DFT results

| Compound | Space group | System | Theory | Remark | Result |
|---|---|---|---|---|---|
| alpha-WSi2 | - | - | PBEsol | not checked against measurements | ħ²ω_p² (Drude, E ∥ a) 7.02 eV²; squared Drude plasma frequency (ħω_p)² along c 9.35 eV² |
| B2 OsAl | - | - | PBEsol | not checked against measurements | Drude plasma frequency squared, (ħω_p,D)² 73.5 eV² |
| L12 NbRh3 | - | - | r2SCAN | not checked against measurements | Drude plasma frequency squared, (ħω_p,D)² 33.2 eV² |
| NbPd2 | Immm, #71 | - | PBEsol | not checked against measurements | ħ²ω_p² (Drude, E ∥ a) 51.8 eV²; (ħω_p,b)² 38.0 eV²; squared Drude plasma frequency (ħω_p)² along c 19.5 eV² |
| SrNi3Ge2 | P63/mmc | - | RPBE | not checked against measurements | ħ²ω_p² (Drude, E ∥ a) 30.7 eV²; squared Drude plasma frequency (ħω_p)² along c 1.61 eV² |
| CaCu5-type YCu5 | - | - | RPBE | not checked against measurements | ħ²ω_p² (Drude, E ∥ a) 21.6 eV²; squared Drude plasma frequency (ħω_p)² along c 55.2 eV² |
| rock-salt ZrP | - | - | r²SCAN + SOC | not checked against measurements | Drude plasma frequency squared, (ħω_p,D)² 44.7 eV² |
| LuNi2Ge2 | I4/mmm, #139 | - | r2SCAN | not checked against measurements | ħ²ω_p² (Drude, E ∥ a) 20.0 eV²; squared Drude plasma frequency (ħω_p)² along c 34.9 eV² |
| Ni3Sn | P6_3/mmc, #194 | - | PBEsol | not checked against measurements | ħ²ω_p² (Drude, E ∥ a) 10.9 eV²; squared Drude plasma frequency (ħω_p)² along c 26.9 eV² |
| SrNi2Ge | P63/mmc | - | RPBE | not checked against measurements | ħ²ω_p² (Drude, E ∥ a) 37.7 eV²; squared Drude plasma frequency (ħω_p)² along c 2.96 eV² |
| Cu2HfIn | Fm-3m, #225 | - | PBEsol | not checked against measurements | Drude plasma frequency squared, (ħω_p,D)² 30.1 eV² |
| Li2AgSn | F-43m, #216 | - | r²SCAN + SOC | not checked against measurements | Drude plasma frequency squared, (ħω_p,D)² 41.7 eV² |
| LiRuIn2 | Fm-3m, #225 | - | r²SCAN + SOC | not checked against measurements | Drude plasma frequency squared, (ħω_p,D)² 35.9 eV² |
| WAlB MAB phase | - | - | r2SCAN | not checked against measurements | ħ²ω_p² (Drude, E ∥ a) 20.3 eV²; (ħω_p,b)² 4.76 eV²; squared Drude plasma frequency (ħω_p)² along c 11.6 eV² |
| D022 Al3V | I4/mmm, #139 | D0₂₂ phase | RPBE | not checked against measurements | ħ²ω_p² (Drude, E ∥ a) 1.17 eV²; squared Drude plasma frequency (ħω_p)² along c 1.80 eV² |
| Pt5AgSi | P4/mmm, #123 | - | r²SCAN + SOC | not checked against measurements | ħ²ω_p² (Drude, E ∥ a) 26.3 eV²; squared Drude plasma frequency (ħω_p)² along c 15.2 eV² |
| cubic Laves phase Al2La | - | - | r²SCAN + SOC | not checked against measurements | Drude plasma frequency squared, (ħω_p,D)² 14.1 eV² |
| ZrIr | Cmcm, #63 | - | r²SCAN + SOC | not checked against measurements | ħ²ω_p² (Drude, E ∥ a) 30.6 eV²; (ħω_p,b)² 4.79 eV²; squared Drude plasma frequency (ħω_p)² along c 12.6 eV² |
| MoIr3 | P6_3/mmc, #194 | - | RPBE | not checked against measurements | ħ²ω_p² (Drude, E ∥ a) 27.5 eV²; squared Drude plasma frequency (ħω_p)² along c 29.0 eV² |
| ε-Cu3Sn | Pmmn, #59 | with lattice parameters ordered a < b | PBEsol | not checked against measurements | ħ²ω_p² (Drude, E ∥ a) 58.1 eV²; (ħω_p,b)² 55.1 eV²; squared Drude plasma frequency (ħω_p)² along c 52.0 eV² |
| hexagonal Pd2Si | - | - | r2SCAN | not checked against measurements | ħ²ω_p² (Drude, E ∥ a) 17.7 eV²; squared Drude plasma frequency (ħω_p)² along c 25.7 eV² |
| LuNi4B | P6/mmm, #191 | - | r2SCAN | not checked against measurements | ħ²ω_p² (Drude, E ∥ a) 9.16 eV²; squared Drude plasma frequency (ħω_p)² along c 25.4 eV² |
| C15 Al2Ca | Fd-3m, #227 | - | RPBE | not checked against measurements | Drude plasma frequency squared, (ħω_p,D)² 34.8 eV² |
| L12 ZrRh3 | Pm-3m, #221 | - | r2SCAN | not checked against measurements | Drude plasma frequency squared, (ħω_p,D)² 37.9 eV² |